Simulation summary

## VPd2Al in Fm-3m, on the lattice of VNi2Al
PBEsol+DMFT results
calculated band gap: 0.00 eV

## Ca2Zn in I4/mcm
DFT-PBEsol results
remark: doubtful
density of states within about 0.4 eV of the Fermi level: 0.917 states/eV per atom